the aqueous reaction H2O + AlCl2(PH2)(H2O) → PH3 + AlCl2(OH)(H2O), undissociated molecules at 1 mol/L in pure water, no explicit solvent
functional: LC-ωPBE-D3(BJ)/SMD//B3LYP-D4
remark: checked against only a few measurements
Gibbs energy of reaction at 25 °C: -81.8 kJ/mol

W (tungsten) in Im3̄m, Rh substituting for W at a ⟨100⟩ edge dislocation, dislocation with b = ⟨100⟩ lying along ⟨011⟩ in the (011) slip plane, defect–image distance 8.9 Å along the line
functional: PBEsol
distance from Rh to its nearest atom (in the bulk): 2.75 Å
Löwdin charge of Rh (in the bulk): 0.23 e

hydroxylated anatase TiO₂(001) slab with 4.7 terminally bound OH per nm² of surface, O atom (in C8H19O3Ti; bonded to C and Ti; one of 2 alike) of the adsorbed product of the step O-Ti(OtBu)3* + H2O → O-Ti(OH)(OtBu)2* + tBuOH (earlier: Ti(OtBu)4 binds at O-H and loses OtBu as tBuOH), surface coverage 0.78 nm⁻²
functional: HSE06 ΔSCF on r²SCAN+rVV10 geometries
remark: not checked against measurements; the real surface's full reconstruction is left out; the product may have lower forms
core-level O 1s binding-energy shift (relative to O bonded to C and Ti in gaseous Ti(OtBu)4): 0.37 eV

alpha-Al2O3 in R-3c, Ca on Al's site next to N on O's site, charge -1, spin 1/2, about C1 symmetry, nucleus: Al with 1 N at 1.86 Å and 5 O at 1.87 to 2.01 Å, 1.86 Å from the atom with the most spin
functional: r²SCAN on HSE06 geometries
quadrupole coupling eQVzz/h of ²⁷Al: -9.28 MHz
net spin on the atom (in its Voronoi cell): -0.002 electrons

clean (101̄0) surface of InN, reaction GaCl3(g) → GaCl2* + Cl* (dissociative adsorption; GaCl2 goes to the N atom and Cl to the In atom) at two bonded surface atoms (bare In and bare N), 1.61 nm² simulation cell
functional: rev-vdW-DF2//r²SCAN+rVV10
remark: not checked against measurements
adsorption energy before reaction (negative if bound): -3.13 eV
reaction energy (from the separated reactants to the product, at the best site found): -0.61 eV

CH3CH(CH2)OH adsorbed on Pt(111)
functional: rev-vdW-DF2
remark: this method missed its lab check
formation energy (against CH4(g), H2O(g) and H2(g)): 1.75 eV

amorphous InGaZnO4 with 6.9 OH per nm², band of the O-H stretch of OH bonded to Ga and Zn (one mode per cell) at the reacting site after the step O-H* + O-AlCl2* → (O)2AlCl* + HCl (earlier: AlCl3 monomer binds at O-H and loses Cl as HCl), 1.2 nm² cell
functional: r²SCAN+rVV10
remark: such values missed their lab check in r2SCAN+rVV10; one small patch, and a learned potential made the glass; other bonds also changed, which the equation doesn't show; the product may have lower forms
harmonic wavenumber: 3796 cm-1
anharmonic wavenumber (Morse estimate): 3608 cm-1
harmonic wavenumber with D in place of H: 2764 cm-1

Ge(111), with one H on each top Ge atom, etch step (*Ge)SiBr3 + HF(g) + H2O(g) → *GeH + H2O(g) + SiBr3F(g) (HF breaking the last Si-Ge back bond, with H2O as the proton's relay), 1.25 nm² cell
functional: RPBE//r²SCAN+rVV10
remark: not checked against measurements
co-adsorption energy of both molecules before reaction (negative if bound): -0.26 eV
reaction energy (from the separated reactants to the separated products): -1.25 eV
reaction energy (from the separated reactants to the adsorbed products, before desorption): -1.02 eV
desorption energy of both gaseous products: -0.23 eV

SiF₃–OSi(OH)₃ + H2O (aqueous Si–O cleavage, SiO₂ cluster model), no additional explicit waters, 1 M etchant, associative pathway
functional: ωB97M-V/SMD//B3LYP-D4
remark: this method missed its lab check
electronic energy of the product complex relative to the separated reactants: -10.5 kJ/mol

Al₂Sc in Fd3̄m, self-supporting film (orientation (100), thickness 1.07 nm), N = 11 layers, Al-terminated both sides, T = 300 K, current along the poorer-conducting in-plane <110> axis
functional: r2SCAN
remark: not checked against measurements
ballistic conductance per width: 4.74 G₀/nm
ballistic conductance per cross-sectional area: 0.343 ×10¹⁵ S/m²
ratio to the bulk's ballistic conductance per area: 0.630
ratio to the bulk's conductivity (at the same constant relaxation time): 0.373

first intermediate in the aqueous oxidation of the Al-N bond of Al(OH)₂(H₂O)-NH₂ (a cluster model of AlN) by Br₂, 3 further explicit waters, etchant at 1 mol/L, multistep oxidation; at this point: with the bond whole and no new group other than water on the metal
functional: ωB97M-V/SMD//B3LYP-D4
Al-N Wiberg bond order (bond to the leaving group): 0.40
intrinsic atomic orbital charge on the central Al: 1.49 e
intrinsic atomic orbital charge on the leaving N: -0.80 e

one Hf atom replacing one Sc atom 2.6 Å under the Sc-terminated (010) face of ScSi, lattice parameters c < a < b
functional: BEEF-vdW on rescaled rev-vdW-DF2 geometries
remark: the same calculation in rev-vdW-DF2 missed its lab check on pure metals
substitution energy (Hf taken from solid Hf, Sc returned to solid Sc): 0.12 eV